Calculated properties

| formula | system | method | remark | a [Å] | b lattice parameter [Å] | lattice constant c [Å] |
|---|---|---|---|---|---|---|
| aluminum-doped ZrO$_{2}$ in the polar Pca2_1 phase, Al on 6.25% of cation sites with compensating V_O on 1.56% of O sites | (001) epitaxial film, -2% biaxial strain, alloy modeled by one Zr$_{30}$Al$_{2}$O$_{63}$ SQS | PBEsol | not checked against measurements | 5.136 | 4.933 | 5.122 |